C13H14Cl2N2Pb (space group #11) by r²SCAN+rVV10 => energy per unit area required to peel a layer from the bulk 17.5 meV/Å^2, energy cost per atom of exfoliating a layer 35 meV atom⁻¹, vacuum potential jump across the isolated layer 0.16 eV
CrPoBr (space group #156) by r²SCAN+rVV10 => energy per unit area required to peel a layer from the bulk 16.0 meV/Å^2, energy cost per atom of exfoliating a layer 68 meV atom⁻¹, vacuum potential jump across the isolated layer 0.28 eV
V2SiTe4 (space group P21/c) by r²SCAN+rVV10 => energy per unit area required to peel a layer from the bulk 21.0 meV/Å^2, energy cost per atom of exfoliating a layer 71 meV atom⁻¹, ionization potential of the 2D sheet 4.94 eV
HfTeS4 (space group #12) by r²SCAN+rVV10 => energy per unit area required to peel a layer from the bulk 17.0 meV/Å^2, energy cost per atom of exfoliating a layer 69 meV atom⁻¹, ionization potential of the 2D sheet 6.15 eV
SrMgN (space group #63) by r²SCAN+rVV10 => energy per unit area required to peel a layer from the bulk 51.6 meV/Å^2, energy cost per atom of exfoliating a layer 124 meV atom⁻¹, exfoliation energy for a more favorable stacking order 54.8 meV/Å^2, density of states D(E_F) of the free-standing layer 0.28 per eV per atom, monolayer WF 3.02 eV
SnTaSe4 (space group #15) by r²SCAN+rVV10 => energy per unit area required to peel a layer from the bulk 18.3 meV/Å^2, energy cost per atom of exfoliating a layer 62 meV atom⁻¹, density of states D(E_F) of the free-standing layer 0.19 per eV per atom, monolayer WF 5.56 eV, layer thickness between outermost atomic planes 6.06 angstrom
ZrTa2Se6 (space group C2/m) by r²SCAN+rVV10 => energy per unit area required to peel a layer from the bulk 22.6 meV/Å^2, energy cost per atom of exfoliating a layer 84 meV atom⁻¹, exfoliation energy for a more favorable stacking order 22.9 meV/Å^2, density of states D(E_F) of the free-standing layer 0.45 per eV per atom, monolayer WF 4.96 eV
UHSeBr (space group #160) by r²SCAN+rVV10 => energy per unit area required to peel a layer from the bulk 18.6 meV/Å^2, energy cost per atom of exfoliating a layer 60 meV atom⁻¹, exfoliation energy for a more favorable stacking order 18.9 meV/Å^2, vacuum potential jump across the isolated layer 1.11 eV, net magnetic moment of the monolayer 2 μB per formula unit
C7H6CoN4 (space group C2/c) by r²SCAN+rVV10 => energy per unit area required to peel a layer from the bulk 11.1 meV/Å^2, energy cost per atom of exfoliating a layer 18 meV atom⁻¹, ionization potential of the 2D sheet 4.68 eV, monolayer electron affinity χ 2.44 eV, layer thickness between outermost atomic planes 7.44 angstrom
PtTeSe4 (space group #12) by r²SCAN+rVV10 => energy per unit area required to peel a layer from the bulk 21.4 meV/Å^2, energy cost per atom of exfoliating a layer 89 meV atom⁻¹, ionization potential of the 2D sheet 5.23 eV
Sr2PuBr6 (space group #12) by r²SCAN+rVV10 => energy per unit area required to peel a layer from the bulk 9.7 meV/Å^2, energy cost per atom of exfoliating a layer 56 meV atom⁻¹, exfoliation energy for a more favorable stacking order 10.7 meV/Å^2
Ba8AgAu3 (space group #166) by r²SCAN+rVV10 => energy per unit area required to peel a layer from the bulk 29.4 meV/Å^2, energy cost per atom of exfoliating a layer 190 meV atom⁻¹, density of states D(E_F) of the free-standing layer 0.61 per eV per atom, monolayer WF 2.62 eV, layer thickness between outermost atomic planes 3.44 angstrom